HSE06 ΔSCF on r²SCAN+rVV10 geometries predicts that an F atom (bonded to Si, and to Zn of the surface) of intact adsorbed SiF4 on pristine am-InGaZnO4 surface (at a coverage of 0.86/nm²) (remark: its lab check passed, but had no case like this; one small patch, and a learned potential made the glass) has a core-level F 1s binding energy (from the vacuum level of the adsorbate-free surface, calibrated to one measured line) of 691.56 eV.
ωB97M-V//ωB97X-D3(BJ) predicts that the breakup of free Bi(OH)3⁺ into the OH⁺ fragment ion and its neutral partner Bi(OH)2 (remark: not checked against measurements) has a dissociation energy at 0 K of 6.37 eV.
r²SCAN+rVV10 predicts that the etch step *NH + HCl(g) → Cl (on 1 Ga) + *NH-H (HCl splitting its H-Cl bond) on OH- and H-covered (10-10) face of GaN (one OH on each topmost gallium, one H on each topmost nitrogen) (computational cell spanning 0.99 nm² in the surface plane) (remark: not checked against measurements) has a reaction energy (from the separated reactants to the product) of 0.83 eV.
PBEsol ΔSCF on r²SCAN+rVV10 geometries gives a Mo atom (in C5MoO5; bonded to 5 C, and to O of the surface) of reacted Mo(CO)6 (split into C5MoO5 (on Mo and O) and CO (on Mo)) on 0.5 ML O(3-fold hollow)/Mo(110)-(2×1) (at a coverage of 0.89/nm²) (remark: not checked against measurements; other products may be lower; less sure for a transition metal in a compound) a core-level Mo 3d5/2 binding-energy shift (relative to Mo bonded to 6 C in gaseous hexacarbonylmolybdenum, after adding the adsorbate-free surface's work function) of -1.48 eV.
HISS + one-dimensional multiphonon theory with HSE06 coupling predicts that molybdenum at the hafnium position (Mo_Hf) in monoclinic hafnium dioxide (P2_1/c, No. 14) (net magnetization 1 μB (q = +1), 2 μB (q = 0)) (remark: the host also self-traps holes; from an extrapolated curve; such values missed their lab check badly, and real capture can be far faster) has a direct multiphonon capture cross-section at 300 K (hole capture at charge 0) of 1.2e-22 cm².
optB88-vdW//rev-vdW-DF2 gives CH3CHCH* dissociation to CH3CCH* + H* on the TiN(100) surface exposing both N and Ti (remark: the same calculation in rev-vdW-DF2 missed its lab check) an activation barrier from the adsorbed reactant of 1.71 eV.
ωB97M(2)//PBE0-D3(BJ) gives the gas-phase reaction Ta(NEtMe)5 → Ta(NHMe)(NEtMe)4 + C2H4 (remark: not checked against measurements) an activation enthalpy at 298 K (one step) of 268.0 kJ/mol.
r²SCAN+rVV10 on r²SCAN geometries gives one impact of a neutral 6.8 eV Xe atom on bare Pt(111) (incident at 45° from the normal, on a line that passes 0.44 Å from Pt at the top and 1.89 Å from Pt at the top, slab at 0 K, at the moment of the greatest force on the projectile) (remark: not checked against measurements; one trajectory, not a mean) a potential energy (relative to the slab at rest and the projectile far away) of 2.48 eV.
harmonic transition-state theory on rev-vdW-DF2 gives adsorbed HI + adsorbed Cl → adsorbed HCl + adsorbed I over W(110) (remark: this method missed its lab check on barriers) a log10 of the forward rate constant in s⁻¹ (200 °C, per site at unit coverages) of 10.8, a log10 of the forward rate constant in s⁻¹ (300 °C, per site at unit coverages) of 11.1, a log10 of the forward rate constant in s⁻¹ (400 °C, per site at unit coverages) of 11.4 and a log10 of the backward rate constant in s⁻¹ (300 °C, per site at unit coverages) of 10.1.
r²SCAN+rVV10 gives individual Ag atom on a free-standing 1H-MoS2 membrane with a defect cut from its upper face by removing one Mo and three S atoms bonded to it (at its adsorption site for approach from above) (remark: this method missed its lab check) a height above the sheet's mid-plane of 1.58 Å.
DFT-r2SCAN predicts that an O atom (bonded to 3 Ga; 2.87 Å from the defect) at an O vacancy (charge 0; the missing O was bonded to 3 Ga; nearest metals Ga at 1.5 Å, Ga at 1.7 Å, Ga at 2.2 Å, Ga at 3.3 Å and Ga at 3.5 Å) in amorphous Ga2O3 (remark: not checked against measurements; a learned potential made the glass; with the core hole its sign may differ) has an initial-state O 1s binding-energy shift (relative to its element's mean in the defect-free film) of 0.30 eV and an initial-state O 1s binding-energy shift (relative to the same atom without the defect) of -0.12 eV.
B2GP-PLYP-D3(BJ)//ωB97X-D3(BJ) gives the gas-phase dissociation AuMe2(PMe3) → AuMe2 + PMe3 (remark: not checked against measurements) a bond dissociation energy at 0 K of 1.22 eV.
HSE06 on r²SCAN geometries gives an O atom (bonded to 1 Ga and 3 Zn; 3.09 Å from the defect) at an O vacancy holding one H (charge -1; as H on metal; the missing O was bonded to 2 In and 2 Zn; nearest metals Zn at 2.0 Å, In at 2.1 Å, In at 2.3 Å, Zn at 2.4 Å and Ga at 2.7 Å) in amorphous In-Ga-Zn-O (In:Ga:Zn = 2:1:2) (remark: such values missed their lab check; a learned potential made the glass; it may ionize in a larger cell; metals trap two of the electrons, and in HSE06 such forms are almost never as stable as charge +1) a quadrupole coupling C_Q of ¹⁷O of -1.70 MHz.
scalar-relativistic MP2 gives an isolated Pd⁰–Pb⁰ atom pair (CM-frame energies, classical scattering off the repulsive wall of the lowest electronic state found) (remark: not checked against measurements) a momentum-transfer cross section (at 100 eV) of 5.74 Å², a momentum-transfer cross section (at 300 eV) of 3.79 Å² and a momentum-transfer cross section (at 1000 eV) of 2.18 Å².
rev-vdW-DF2 predicts that N–O bond scission of NO* to N* + O* over the Al termination of θ-CuAl2(001) (remark: the saddle has no imaginary mode on a rigid slab; the surface itself rearranges) has a N-O distance in the transition state (breaking bond) of 1.61 Å, a net Bader charge on the adsorbate in the transition state of -2.59 e and a zero-point correction to the forward barrier of -0.04 eV.
r²SCAN+rVV10 predicts that polar orthorhombic (Pca21) ZrO2 with Al on 3.12% of the cation sites and F on 1.56% of the anion sites (σ = 0, Zr31AlO63F SQS (one configuration), monodomain, direction 1 = longest axis, direction 3 = +P defined from the fluorite structure) (remark: not checked against measurements) has an elastic constant C44 of 85 GPa, an elastic constant C55 of 83 GPa and an elastic constant C66 of 118 GPa.